When monoclinic MgZr2SnO6 (Pc) is calculated with r²SCAN+rVV10, the calculated density is 5.57 g/cm^3, the signed distance to the hull of all other phases (positive above) is 71 meV per atom and the cohesive energy of the solid is 6.54 eV per atom.